First-principles data

At the harmonic transition-state theory on optB88-vdW//rev-vdW-DF2 level, the surface reaction SiH2Cl2(ads) → SiH2Cl(ads) + Cl(ads) on Co/Si-terminated CoSi(100) with 13.7 Si adatoms per nm² (slab cell with a surface area of 1.17 nm²) (remark: the same calculation in rev-vdW-DF2 missed its lab check on clean surfaces' barriers) shows a base-10 logarithm of the forward reaction rate constant in s⁻¹ at 200 °C of 5.0, a base-10 logarithm of the forward reaction rate constant in s⁻¹ at 300 °C of 6.2, a base-10 logarithm of the forward reaction rate constant in s⁻¹ at 400 °C of 7.1, a log10 of the reverse rate constant in s⁻¹ at 300 °C, per site at unit coverages of -2.8 and a log10 γ at 300 °C, γ = reaction probability per gas-surface collision of -5.5.

According to PBE0-D3(BJ)/SMD//B3LYP-D4, the aqueous cleavage of the Ge-Ge bond of Ge(OH)-Ge at a corner of a ten-atom cage cut from germanium and capped with H, as on a (111) face (a cluster model of germanium) by HF (with 3 extra explicit water molecules and 1 M etchant, via an associative route) (remark: this method missed its lab check; the change with temperature is unreliable; rough, as its top isn't a saddle; ωB97M-V's barriers for Ge and SiGe are far above those from measured etch rates) has a per-bond log10 TST rate (rate in s⁻¹) for 1 M etchant at T = 80 °C of -8.7.

According to DFT-HSE06, interstitial silver in monoclinic hafnia [P21/c, monoclinic] (charge +2, spin 1/2, about Ci symmetry, nucleus: Hf with 7 O at 2.04 to 2.22 Å, 2.99 Å from the atom with the most spin, mean of 2 alike) has a spin density integrated over the atom's Voronoi cell of -0.006 electrons and a d contribution to the site's PAW-sphere spin magnetisation of -0.005 electrons.

At the r²SCAN+rVV10 level, the band of the bend of OH bonded to Hf and Si (one mode per cell) at the reacting site after the step O-HfBr3* + H2S → O-HfBr2(SH)* + HBr (earlier: HfBr4 binds at O-H and loses Br as HBr) on hydroxylated (101) face of α-cristobalite SiO2 with 4.9 OH nm⁻² present as single silanols (1.6 nm² per periodic cell) (remark: such values missed their lab check in r2SCAN+rVV10; the product may have lower forms) shows a wave number (harmonic) of 1098 1/cm.

At the DFT-PBEsol level, Sc/V co-substituted Pca2₁ HfO2 (Sc on 9.38% of cation sites, V on 9.38% of cation sites) (stress-free, single Hf26Sc3V3O64 special quasirandom structure, collective polarization reversal through the Pbcm intermediate with oxygen crossing the cation planes) (remark: not checked against measurements) shows a ΔEsw (switching barrier) of 126.1 meV per formula unit, an energy of the switched state relative to the initial state, with the dopant sites unchanged of 1.6 meV per formula unit and a Ps = ΔP/2 along the c axis of 76.6 μC/cm².

According to harmonic transition-state theory on RPBE//rev-vdW-DF2, the reaction Ti(CH3)Cl3* → Ti(CH3)Cl2* + Cl* on Al-terminated γ-TiAl(110) precovered with 17.5 Al per nm² (slab cell with a surface area of 1.37 nm²) (remark: DFT didn't follow the whole path; may be too fast, as any rise to the separated fragments isn't counted; the reactant is unbound in this method, so this means little) has a base-10 logarithm of the forward reaction rate constant in s⁻¹ at 200 °C of 11.0, a base-10 logarithm of the forward reaction rate constant in s⁻¹ at 300 °C of 11.3 and a base-10 logarithm of the forward reaction rate constant in s⁻¹ at 400 °C of 11.5.

According to DFT-r2SCAN, a Zn atom (bonded to 4 O; 3.88 Å from the defect) at interstitial H (charge +1; as a hydroxyl; nearest metals In at 2.6 Å, In at 2.7 Å, In at 3.0 Å, In at 3.1 Å and In at 3.1 Å) in In-Zn-O in the amorphous phase (In:Zn at. ratio 2:1) (remark: not checked against measurements; a learned potential made the glass; includes a lasting rearrangement of the glass; without the cell's charged background, about 0.2 eV higher per unit of positive charge; with the core hole its sign may differ) has an initial-state Zn 1s binding energy relative to the average for zinc in the defect-free film of -0.03 eV and an initial-state Zn 1s core-level binding energy shift relative to the same atom in the defect-free structure of -0.04 eV.

According to binary-encounter-Bethe (BEB) theory on G0W0 levels//ωB97X-D3(BJ), gaseous BCl3(OMe2) (name: trichloro(dimethyl ether)boron) (remark: not checked against measurements) has a total electron-impact ionization cross section at 100 eV of 19.3 Å², a total electron-impact ionization cross section at 200 eV of 15.1 Å², a total electron-impact ionization cross section at 500 eV of 8.76 Å² and a total electron-impact ionization cross section at 1000 eV of 5.28 Å².

According to RPBE//r²SCAN+rVV10, the reaction H2Se(g) → SeH* + H* (dissociative adsorption; SeH goes to the Si adatom and H to the Si rest atom) at an adatom and the nearest rest atom (bare Si and bare Si) on clean (111) surface of silicon in its 2×2 adatom reconstruction (in-plane supercell area 1.54 nm²) (remark: not checked against measurements; its electronic state is in doubt; the surface has already gained unpaired spins) has a reactant adsorption energy (negative if bound) of 0.21 eV.

At the rev-vdW-DF2 level, the band of the scissor of NH2 bonded to Si (2 modes per cell) at the reacting site after the step N-H* + Ru(EtCp)(dmpd) → N-Ru(EtCp)* + Hdmpd (dmpd = 2,4-dimethylpentadienyl) on β-Si3N4(0001) with surface densities of 6.0 nm⁻² for NH2 and 6.0 nm⁻² for NH (1.5 nm² per periodic cell) (remark: not checked against measurements; the product may have lower forms) shows an infrared intensity per cell for polarization perpendicular to the surface of 7.2 km/mol.

At the r²SCAN+rVV10 level, the reaction Si-C + CH3OH → Si-OCH3 + H-C of one molecule with one Si-C bond in amorphous SiBCN (hydrogen content 8 at.%, cell composition Si28B24N54C8H10) (molecule in place ahead of cleavage of one typical 1.9 Å bond, between the attacked Si center with 2 N and 2 C ligands and a leaving C connected to 2 B and 2 Si at 95, 115 and 130 degrees to that bond) (remark: the glass is a bond-switching model; other bonds change too) shows a d(Si–C) between the attacked and leaving atoms of 1.90 angstrom, a distance of the molecule's oxygen atom from the attacked silicon atom of 5.28 angstrom, an internuclear distance r from the transferred H to the O of the attacking molecule of 1.01 angstrom and a distance between the leaving C and the transferred H of 4.53 angstrom.

At the optB88-vdW//rev-vdW-DF2 level, the CHCOH adsorbate on the Al/Ru-terminated RuAl(110) facet (remark: the same calculation in rev-vdW-DF2 missed its lab check on binding energies) shows a ΔG of adsorption at 200 °C and a pressure of 10 Pa, harmonic adsorbate model of -1.91 eV, a ΔG of adsorption at 300 °C and a pressure of 10 Pa, harmonic adsorbate model of -1.63 eV and a ΔG of adsorption at 400 °C and a pressure of 10 Pa, harmonic adsorbate model of -1.35 eV.

According to HSE06 on r²SCAN geometries, a Ga atom (bonded to 5 O at 1.87 to 2.14 Å) in In-Ga-O in the amorphous phase (In:Ga at. ratio 1:5) (quenched sample no. 3, free of defects) (remark: such values missed their lab check; a learned potential made the glass) has a nuclear quadrupole coupling constant C_Q of ⁷¹Ga of -19.6 MHz.

At the optB88-vdW//rev-vdW-DF2 level, TiCpCl adsorbed on Si/Ti-terminated Ti5Si3(0001) (remark: the same calculation in rev-vdW-DF2 missed its lab check; the program warned about an electronic state) shows an energy of formation from Ti(s), CH4(g), HCl(g) and H2(g) of 1.00 eV.

At the r²SCAN on r²SCAN+rVV10 geometries level, one Ar atom in amorphous Ta3N5 (at one cell's lowest site, centred 0.55 Å from the nearest atom of the undisturbed glass, closest contact Ar to N 2.60 Å) (remark: not checked against measurements; a learned potential made the glass; bonds of the glass change; counted from a lower form of the glass) shows a solution energy E_sol (gas-phase reference, negative = bound) of 1.88 eV.

At the RPBE on rescaled r²SCAN geometries level, a suspended (010)-oriented film, 1.24 nm in thickness, of titanium disilicide [Fddd, orthorhombic] (18-atomic-layer slab, a shortest and c longest, Si termination on both sides, each cut 0.72 Å above the next Ti plane, ordered Cl overlayer adsorbed on the top side at a coverage of 4.9 atoms nm⁻², T = 300 K, I ∥ [10-1]) (remark: not checked against measurements) shows a Sharvin conductance per unit width of 5.63 G₀/nm, an area-specific ballistic conductance G_bal/A of 0.350 ×10¹⁵ S/m², a bulk-normalized ballistic conductance per area of 0.608, a σ/σ_bulk in the constant relaxation time approximation with τ = τ_bulk of 0.393 and a ballistic conductance relative to the clean film along the same crystal direction of 0.767.

At the DFT-r2SCAN level, In substituting for Al near the a-Al2O3/a-InGaZnO4 interface (0.4 Å into the amorphous Al2O3 from interface 2, at a site bonded to 4 O, Fermi level at the VBM of amorphous InGaZnO4, against tetragonal In and fcc Al) (remark: one site in one model; not checked against measurements) shows a defect formation energy E_f for q = 0 of 4.87 eV.

At the DFT-r2SCAN level, Pd on Zn's site in MgZn3Se4 [P-43m] (an ordered alloy) (remark: the spin is unsure) shows a number of singly occupied orbitals in the 0 charge state of 2, a number of singly occupied orbitals in the -1 charge state of 1, a local magnetic moment on the Pd atom in charge state 0, within its PAW sphere of 0.93 μ_B and a local magnetic moment on the Pd atom in charge state -1, within its PAW sphere of 0.59 μ_B.

At the DFT-PBEsol level, the band of the wag of NH2 bonded to Al (mixed with the torsion of NH3 bonded to Al; torsion of NH2 bonded to Al; the 4th highest in wavenumber of 4 such; 2 modes per cell) on NH2/NH3-terminated AlN(0001) (3:1 ratio, all surface Al atoms capped) (1.0 nm² per periodic cell) (remark: not checked against measurements; the slab has an unscreened polarization field) shows an infrared intensity per cell for polarization perpendicular to the surface of 0.2 km/mol.

According to r²SCAN+rVV10, the reaction Cl* + H* → HCl(g) (recombinative desorption) at two neighbouring top atoms (Ge-Cl and Sn-H) on otherwise H-saturated Ge(111) (in-plane supercell area 1.25 nm²) (remark: this method missed its lab check on barriers; no saddle was found) has an activation energy Ea of 1.97 eV.

According to DD-r²SCAN, nitrogen replacing oxygen paired with titanium replacing hafnium in hafnium silicate [I41/amd, tetragonal] (lowest formation energy configuration for each q) (remark: not checked against measurements) has a relaxation volume ΔV_rel of the 0 charge state of -4.5 Å3.

According to G0W0@ωB97X-D3(BJ)//ωB97X-D3(BJ), gaseous Y(OMe) (name: methoxoyttrium) (remark: not checked against measurements) has a BE of occupied level 7 (levels counted from the highest, degeneracies grouped) of 33.4 eV and a BE of occupied level 8 (levels counted from the highest, degeneracies grouped) of 33.9 eV.

At the LAK on r²SCAN geometries level, an O atom (of a hydroxyl; neighbours Zn at 1.96 Å (which has 4 O), Zn at 2.13 Å (5 O); H at 0.970 Å; 0.97 Å from the defect) at interstitial H (charge -1; as a hydroxyl; nearest metals Zn at 2.3 Å, Zn at 2.4 Å, Ga at 2.5 Å, Ga at 2.6 Å and Zn at 2.7 Å) in non-crystalline In–Ga–Zn oxide with [In]:[Ga]:[Zn] = 2:3:1 (remark: such values missed their lab check; a learned potential made the glass; metals trap two of the electrons, and in HSE06 such forms are almost never as stable as charge +1) shows a ¹⁷O QCC (C_Q) of -5.65 MHz and an EFG asymmetry parameter η of 0.64.

At the RPBE//rev-vdW-DF2 level, RhCl(PF3)2(a) → RhCl(PF3)(a) + PF3(a) on the rhodium (100) surface (remark: this method puts whole depositions too far uphill; a bond is so stretched that an adsorbate may be little more than its pieces) shows a reaction energy for separately adsorbed reactants and products of -0.47 eV.